According to DFT-r2SCAN, Zn diffusion in fcc Ir (bulk) (remark: this method missed its lab check) has a migration barrier of the pair of substitutional Zn and a vacancy on Ir sites of 2.48 eV.